Computed values

Task: estimate the ωB97X-D3(BJ) result for the reactant complex (RC) of the silylation GaF$_3$(g) + Si$_2$H$_6$(g) → Ga(SiH$_3$)F$_2$(g) + SiH$_3$F(g) (singlet).
Answer: entropy with respect to the infinitely separated reactants (298 K, 1 bar) -133.4 J/(mol K), gallium–hydrogen interatomic distance for the additional bond joining the reactants 1.86 Å, Mayer bond order (MBO) of the additional Ga–H bond linking the reactants 0.24 and sum of Hirshfeld atomic charges Σq over the fragment from reactant 1 -0.20 e